We ran DD-RSH-CAM on substitutional palladium on the silicon site (Pd(Si)) in 4H-carborundum (P6_3mc) (on the 2b site with 4 C neighbours at a mean 1.89 Å) and found that its shortest Pd–C separation, defect charge -1 is 2.08 Å, its distance of the Pd atom from the lattice site, charge -1 is 0.01 Å, its shortest Pd–C separation, defect charge -2 is 2.09 Å and its distance of the Pd atom from the lattice site, charge -2 is 0.03 Å.